Computed values

reconstructed clean monoclinic HfO<sub>2</sub>(001) after O → 2 Br replacement at a density of 2.8 per nm², recoil ejection of Br from the surface, Br knocked outward at 0° to the surface normal, no atom higher, 1 Br-Hf bond to the substrate, 1.06 nm² supercell at 0 K by DFT-r2SCAN => length of its Br-Hf bond to the surface (before the kick) 2.51 Å, Bader charge of the kicked Br (before the kick) -0.60 e, mean Bader charge of the Hf bonded to it (before the kick) 2.44 e